DFT results

Q: What does LAK on r²SCAN geometries give for a Zn atom (bonded to 4 O; 3.73 Å from the defect) at an O vacancy holding one H (charge +1; as H on metal; the missing O was bonded to 1 Ga and 3 Zn; nearest metals Zn at 1.9 Å, Zn at 1.9 Å, Ga at 2.0 Å, Zn at 2.4 Å and Zn at 3.7 Å) in a-GaZnO (Ga:Zn = 1:1) (remark: such values missed their lab check; a learned potential made the glass)?
A: The ⁶⁷Zn C_Q is -11.0 MHz.

Task: estimate the LAK on r²SCAN geometries result for a Zn atom (bonded to 6 O; to 5 O without the defect; 2.61 Å from the defect) at interstitial H (charge -1; as a hydroxyl; nearest metals Zn at 2.4 Å, Zn at 2.6 Å, Ga at 2.7 Å, In at 2.7 Å and In at 3.0 Å) in amorphous 3:2:1 indium-gallium-zinc oxide (remark: such values missed their lab check; a learned potential made the glass; metals trap two of the electrons, and in HSE06 such forms are almost never as stable as charge +1; includes a lasting rearrangement of the glass).
Answer: ⁶⁷Zn C_Q -5.1 MHz

Q: What does LAK on r²SCAN geometries give for a Zn atom (bonded to 4 O; 3.92 Å from the defect) at an O vacancy holding one H (charge +1; as H on metal; the missing O was bonded to 4 Zn; nearest metals Zn at 1.9 Å, Zn at 1.9 Å, Zn at 2.0 Å, Zn at 2.5 Å and Zn at 3.5 Å) in a-InZnO (In:Zn = 1:2) (remark: such values missed their lab check; a learned potential made the glass)?
A: The ⁶⁷Zn C_Q is 16.5 MHz.

Q: What does LAK on r²SCAN geometries give for a Zn atom (bonded to 4 O; 3.12 Å from the defect) at an O vacancy holding one H (charge -1; as H on metal; the missing O was bonded to 5 Zn; nearest metals Zn at 2.0 Å, Zn at 2.0 Å, Zn at 2.2 Å, Zn at 2.4 Å and Zn at 2.5 Å) in a-GaZnO (Ga:Zn = 1:5) (remark: such values missed their lab check; a learned potential made the glass; it may ionize in a larger cell; metals trap two of the electrons, and in HSE06 such forms are almost never as stable as charge +1)?
A: The ⁶⁷Zn C_Q is 22.0 MHz.

Q: What does DFT-r2SCAN give for a Zn atom (bonded to 4 O; 3.46 Å from the defect) at interstitial H (charge +1; as a hydroxyl; nearest metals Zn at 2.2 Å, Zn at 2.4 Å, Zn at 2.4 Å, Zn at 2.5 Å and Zn at 3.2 Å) in amorphous 2:1:3 indium-gallium-zinc oxide (remark: such values missed their lab check; a learned potential made the glass; includes a lasting rearrangement of the glass)?
A: The ⁶⁷Zn C_Q is -14.2 MHz and the EFG tensor asymmetry is 0.62.

Task: estimate the LAK on r²SCAN geometries result for a Zn atom (bonded to 5 O; 3.41 Å from the defect) at an O vacancy with one H 3.9 Å away (charge -1; as H on metal; the missing O was bonded to 1 In and 3 Zn; the metals nearest to the vacant site are Zn at 1.5 Å, Zn at 1.7 Å, Zn at 1.8 Å, Zn at 2.6 Å and Zn at 2.9 Å) in a-InZnO (In:Zn = 1:3) (remark: such values missed their lab check; a learned potential made the glass; metals trap two of the electrons, and in HSE06 such forms are almost never as stable as charge +1).
Answer: ⁶⁷Zn C_Q 10.2 MHz

Task: estimate the DFT-r2SCAN result for a Zn atom (bonded to 4 O; 3.87 Å from the defect) at interstitial H (charge -1; as a hydroxyl; nearest metals Ga at 2.2 Å, Zn at 2.4 Å, Zn at 2.5 Å, Ga at 2.5 Å and Zn at 2.6 Å) in amorphous 1:2:1 indium-gallium-zinc oxide (remark: such values missed their lab check; a learned potential made the glass; metals trap two of the electrons, and in HSE06 such forms are almost never as stable as charge +1; includes a lasting rearrangement of the glass).
Answer: ⁶⁷Zn C_Q 16.4 MHz and EFG tensor asymmetry 0.69

Q: What does LAK on r²SCAN geometries give for a Zn atom (bonded to 4 O; 3.27 Å from the defect) at interstitial H (charge -1; as H on metal; nearest metals Ga at 1.6 Å, Ga at 2.4 Å, Zn at 3.0 Å, Zn at 3.2 Å and Zn at 3.3 Å) in a-GaZnO (Ga:Zn = 1:2) (remark: such values missed their lab check; a learned potential made the glass; usually not the lowest form at this charge; includes a lasting rearrangement of the glass; the sign means little, as η is near 1)?
A: The ⁶⁷Zn C_Q is -18.2 MHz.

Q: What does DFT-r2SCAN give for a Zn atom (bonded to 4 O at 1.84 to 2.09 Å) in a-GaZnO (Ga:Zn = 2:1) (non-defective cell, melt-quench realization 6) (remark: such values missed their lab check; a learned potential made the glass; the sign means little, as η is near 1)?
A: The ⁶⁷Zn C_Q is 28.7 MHz and the EFG tensor asymmetry is 0.95.

Q: What does DFT-r2SCAN give for a Zn atom (bonded to 4 O at 1.94 to 2.21 Å) in amorphous In-Zn oxide (In:Zn = 1:5) (defect-free, quenched sample 4) (remark: such values missed their lab check; a learned potential made the glass; the sign means little, as η is near 1)?
A: The ⁶⁷Zn C_Q is 13.9 MHz and the EFG tensor asymmetry is 0.98.

Q: What does DFT-r2SCAN give for a Zn atom (bonded to 4 O; 2.86 Å from the defect) at interstitial H (charge +1; as a hydroxyl; nearest metals Zn at 2.3 Å, Ga at 2.6 Å, Ga at 2.7 Å, In at 2.9 Å and Zn at 2.9 Å) in amorphous In-Ga-Zn oxide (In:Ga:Zn = 1:1:4) (remark: such values missed their lab check; a learned potential made the glass)?
A: The ⁶⁷Zn C_Q is -16.5 MHz and the EFG tensor asymmetry is 0.74.

Q: What does LAK on r²SCAN geometries give for a Zn atom (bonded to 4 O; 2.94 Å from the defect) at interstitial H (charge -1; as H on metal; nearest metals In at 1.8 Å, In at 2.7 Å, Zn at 2.9 Å, In at 2.9 Å and Zn at 3.5 Å) in a-InZnO (In:Zn = 1:1) (remark: such values missed their lab check; a learned potential made the glass; the structure isn't a minimum in HSE06; usually not the lowest form at this charge)?
A: The ⁶⁷Zn C_Q is 24.4 MHz.

Task: estimate the DFT-r2SCAN result for a Zn atom (bonded to 4 O; 2.90 Å from the defect) (the lower in coupling of 2 such) at interstitial H (charge -1; as H on metal; nearest metals Zn at 1.7 Å, Zn at 1.8 Å, Zn at 2.9 Å, Zn at 2.9 Å and In at 3.1 Å) in amorphous 5:1:6 indium-gallium-zinc oxide (remark: such values missed their lab check; a learned potential made the glass; usually not the lowest form at this charge).
Answer: ⁶⁷Zn C_Q -12.2 MHz and EFG tensor asymmetry 0.81

Task: estimate the HSE06 on r²SCAN geometries result for a Zn atom (bonded to 4 O; 2.42 Å from the defect) at interstitial H (charge +1; as a hydroxyl; nearest metals Ga at 2.3 Å, Zn at 2.4 Å, Zn at 2.5 Å, Zn at 2.5 Å and Ga at 2.9 Å) in amorphous InGaZnO4 of low density (5.53 g/cm³) (remark: such values missed their lab check; a learned potential made the glass).
Answer: ⁶⁷Zn C_Q -36.3 MHz

Q: What does HSE06 on r²SCAN geometries give for a Zn atom (neighbours O at 1.86, 1.89 and 1.93 Å; nearest metal Ga at 2.98 Å; 3.65 Å from the defect) at interstitial H (charge +1; as a hydroxyl; nearest metals Zn at 2.2 Å, Zn at 2.4 Å, Ga at 2.4 Å, In at 2.7 Å and Zn at 2.8 Å) in amorphous 1:3:6 indium-gallium-zinc oxide (remark: such values missed their lab check; a learned potential made the glass)?
A: The ⁶⁷Zn C_Q is 53.0 MHz and the EFG tensor asymmetry is 0.29.

Task: estimate the HSE06 on r²SCAN geometries result for a Zn atom (bonded to 5 O; to 4 O without the defect; 3.85 Å from the defect) at interstitial H (charge -1; as H on metal; nearest metals Ga at 1.6 Å, Zn at 2.2 Å, Zn at 2.8 Å, Ga at 2.9 Å and Ga at 3.0 Å) in a-GaZnO (Ga:Zn = 5:1) (remark: such values missed their lab check; a learned potential made the glass; usually not the lowest form at this charge).
Answer: ⁶⁷Zn C_Q -11.6 MHz

Task: estimate the HSE06 on r²SCAN geometries result for a Zn atom (bonded to 4 O at 1.90 to 2.15 Å) in amorphous 2:3:1 indium-gallium-zinc oxide (non-defective cell, melt-quench realization 8) (remark: such values missed their lab check; a learned potential made the glass).
Answer: ⁶⁷Zn C_Q 31.7 MHz

Q: What does DFT-r2SCAN give for a Zn atom (with a share of the trapped electrons; neighbours O at 1.96, 1.96 and 2.19 Å; nearest metal Ga at 2.51 Å; 1.58 Å from the defect) at an O vacancy holding one H (charge -1; as H on metal; the missing O was bonded to 1 Ga and 2 Zn; nearest metals Zn at 1.6 Å, Ga at 1.7 Å, Zn at 2.1 Å, Zn at 3.2 Å and Ga at 3.3 Å) in amorphous In-Ga-Zn oxide (In:Ga:Zn = 1:1:2) (remark: such values missed their lab check; a learned potential made the glass; it may ionize in a larger cell; metals trap two of the electrons, and in HSE06 such forms are almost never as stable as charge +1)?
A: The ⁶⁷Zn C_Q is 20.9 MHz and the EFG tensor asymmetry is 0.20.

Task: estimate the LAK on r²SCAN geometries result for a Zn atom (bonded to 4 O; 3.91 Å from the defect) at an O vacancy holding two H (charge +2; as one H on metal and a hydroxyl; the missing O was bonded to 1 In, 1 Ga and 2 Zn; nearest metals Zn at 1.9 Å, Zn at 2.0 Å, Ga at 2.2 Å, In at 2.4 Å and Ga at 3.5 Å) in amorphous 1:4:1 indium-gallium-zinc oxide (remark: such values missed their lab check; a learned potential made the glass; the structure isn't a minimum in HSE06).
Answer: ⁶⁷Zn C_Q -26.5 MHz

Q: What does DFT-r2SCAN give for a Zn atom (bonded to 4 O; 2.54 Å from the defect) at interstitial H (charge -1; as a hydroxyl; nearest metals Zn at 2.5 Å, Ga at 2.7 Å, In at 2.7 Å, Zn at 2.7 Å and In at 2.9 Å) in amorphous 3:1:1 indium-gallium-zinc oxide (remark: such values missed their lab check; a learned potential made the glass; it may ionize in a larger cell; metals trap two of the electrons, and in HSE06 such forms are almost never as stable as charge +1)?
A: The ⁶⁷Zn C_Q is -9.4 MHz and the EFG tensor asymmetry is 0.50.